Computed values

Task: estimate the PET-OMat-S (machine-learned potential) result for tetragonal NaMg2AlSe4 (I-42m, No. 121).
Answer: incompressibility 39 GPa

Task: estimate the PET-OMAD-S (machine-learned potential) result for rhombohedral Ga3AlBAs5 (R3m, No. 160).
Answer: elastic stiffness c44 36.43 GPa, νH 0.266, Vickers hardness predicted by an empirical model 6.178 GPa, longitudinal wave speed cL in a polycrystal 5.093 km/s, isotropic aggregate VS 2.877 km/s and Debye temperature from elastic constants 346.0 K